Calculated properties

Fm-3m Rh(111) on Pnma BaCO3(100) by r2SCAN+rVV10 (remark: this method failed a lab check: work of separation) -> ideal work of separation (W_sep) 0.877 J m⁻²